formula  space group  system  theory  result
BeZn₃S₄  P3m1  under biaxial strain of +2% in the (112̄0) plane, other dimensions fixed  DFT-r2SCAN  electron band mass 0.22 m_0
TiMo₃N₄  P2/m  under biaxial strain of -2.4% in the (100) plane, other dimensions fixed  DFT-PBEsol  average DOS within approximately ±0.2 eV of the Fermi level 0.393 states/eV per atom; total energy per atom referenced to zero strain 34.25 meV per atom; mean in-plane stress σ_∥ (positive = tensile) -24.62 GPa